formula, space group, method, remark, result
GdNiAl4, Cmcm, r2SCAN, -, average Bader charge of Gd 1.31 e; average Bader charge of Ni -3.65 e; average Bader charge of Al 0.59 e
K3UNb2O9, P-3m1, r²SCAN+U, -, E above hull 19 meV atom⁻¹; density 5.50 g/cc
FeCoGaAl, Pmmm, r²SCAN + SOC, -, magnetic anisotropy constant K 1.32 MJ/m³; magnetocrystalline anisotropy energy 0.20 meV per magnetic atom; magnetic polarization J (spin only) 0.20 T
TaMnRuGe, F-43m, r2SCAN, -, magnetic moment 0.00 μB/atom
Ti2MoMn3, P4/mmm, r²SCAN + SOC, -, m_L(Ti) with spins along the c direction -0.006 Bohr magnetons; m_L(Mo) with spins along the c direction -0.004 Bohr magnetons; Ti orbital moment for magnetization along the a axis -0.007 Bohr magnetons; Mo orbital moment for magnetization along the a axis -0.005 Bohr magnetons
CeH2CP2O6, C2/m, r²SCAN+U, -, band-gap shift per unit pressure 13.8 meV/GPa; calculated dE_g/d ln V -0.62 eV; bulk modulus (K) 44.8 GPa
SrCuZn2Al, Imm2, r2SCAN, -, cell volume per atom 19.6 Å3/atom
ZrFeAl, Amm2, r2SCAN, -, electronic DOS at the Fermi energy 0.64 per eV per atom
PbHgCdF6, P-31c, r²SCAN + SOC, -, valence-band spin splitting 0.00 meV; spin-splitting coefficient α_VB 0.00 eV Å; spin splitting of the conduction band 0.00 meV; SOC-induced spin-splitting parameter α (conduction band) 0.00 eV Å
TiTaMo6, P4/mmm, r2SCAN, -, mean Bader atomic volume of titanium 10.0 Å3; mean Bader atomic volume of tantalum 14.9 Å3; mean Bader atomic volume of molybdenum 17.0 Å3
Ba4Si2Te5Se3, P1, r²SCAN+rVV10, -, bulk modulus B 29 GPa
Fe3Ni2Pd2, Cmmm, r2SCAN, -, electronic DOS at the Fermi energy 0.61 per eV per atom
C10H8CoN6O4S2, P-1, r²SCAN+rVV10, -, magnitude of the S quadrupole coupling constant 34.0 MHz; max. NQR freq. (S) 17.0 MHz
NaSrMnBr5, C2/c, r²SCAN+U+rVV10 shifted to the HSE06 gap, -, principal refractive index at 589 nm (axis inclined 38° to c) 1.74; RI at 589 nm (vibration direction 14° from a) 1.74; refractive index along the b axis at 589 nm 1.75
BaCm2O4, Pnma, r2SCAN, -, calculated band gap including spin-orbit coupling 2.10 eV
KAcPdO3, C2/m, r2SCAN, -, splitting of the top two valence bands 0.23 eV
PdAu5Bi4, I4, r2SCAN, -, number of 6p electrons per bismuth atom in filled states 3.2; mean energy of the filled bismuth 6p states measured from the Fermi level -3.40 eV
Ta5VMo4, P4/mmm, r2SCAN, -, N(E_F) including spin-orbit coupling 0.75 per eV per atom
CaNiMoO(PO4)2, Pnma, r²SCAN+U, -, magnitude of the Ni quadrupole coupling constant 4.82 MHz; max. NQR freq. (Ni) 2.70 MHz; V_zz at the Mo nucleus -9.37 ×10²¹ V/m²; (V_xx − V_yy)/V_zz at the Mo site 0.87; magnitude of the Mo quadrupole coupling constant 4.99 MHz; max. NQR freq. (Mo) 1.35 MHz
AgAu8Ga6, R-3, r2SCAN, -, electronic DOS at the Fermi energy 0.27 per eV per atom
MnAlSi, I4mm, r2SCAN, -, calculated min. direct gap 1.13 eV
Y3PdGe3, C2/m, r2SCAN, "metallic, and in good metals electrons carry most of the heat", ratio of bulk modulus to shear modulus 1.62; longitudinal sound velocity 5.09 km s⁻¹; transverse sound velocity 2.96 km s⁻¹; Debye sound velocity v_D 3.29 km s⁻¹; Debye temperature (Θ_D) 352 K; minimum phonon thermal conductivity 0.80 W/m·K
C4H3FN2O2, P2_1/c, r²SCAN+rVV10, -, electron DOS effective mass 5.9 m_e; effective density of states in the conduction band at 300 K 3.6e+20 cm⁻³; energy distance from the lowest conduction band to the next 0.00 eV; hole effective mass m_p* 13 m_e; density-of-states mass m_d* for holes 15 m_e; N_V (300 K) 1.4e+21 cm⁻³
Rb2CeTe3O12, R-3m, r²SCAN + SOC, -, valence-band spin splitting 0.00 meV; spin-splitting coefficient α_VB 0.00 eV Å; spin splitting of the conduction band 0.00 meV; SOC-induced spin-splitting parameter α (conduction band) 0.00 eV Å
InPSe2S2, C2, HSE06, -, calculated energy band gap 2.74 eV
Tl2Co(H2P2O7)2·2H2O, P-1, r²SCAN+U, -, electron DOS effective mass 13 m_e; effective density of states in the conduction band at 300 K 1.2e+21 cm⁻³; energy separation to the next conduction band of the same spin 0.51 eV; E_CBM(opposite spin) − E_CBM 0.64 eV; hole effective mass m_p* 45 m_e; density-of-states mass m_d* for holes 11 m_e
Y3Zn3Al8, Immm, r2SCAN, -, real part ε_1 of the complex permittivity for 633 nm light 0.60; imaginary dielectric function ε_2(633 nm) 31
MnNiRhGa, F-43m, r2SCAN, -, 11 component of the elastic stiffness tensor in Voigt notation 242 GPa; 12 component of the elastic stiffness tensor in Voigt notation 153 GPa; 44 component of the elastic stiffness tensor in Voigt notation 113 GPa
Sr2EuI6, C2/m, r²SCAN+rVV10, -, conduction-band effective mass 0.64 m_e
Hf3Ni7P4, C2/m, r2SCAN, -, N(E_F) including spin-orbit coupling 0.40 per eV per atom; E_coh with spin-orbit coupling 5.47 eV atom⁻¹
Ca2N2S, C2/c, r²SCAN shifted to the HSE06 gap, -, long-wavelength limit of the optical refractive index n_∞ 2.41; ε_inf 5.80; refractive index n (λ = 589 nm) 3.19; optical birefringence (λ → ∞) 0.612; birefringence (λ = 589 nm) 2.017; optical absorption edge at 1 μm⁻¹ (direct transitions only) 1.82 eV
FeIr3, Pmmm, r2SCAN, -, 44 component of the elastic stiffness tensor in Voigt notation 180 GPa; 55 component of the elastic stiffness tensor in Voigt notation 97.7 GPa; 66 component of the elastic stiffness tensor in Voigt notation 220 GPa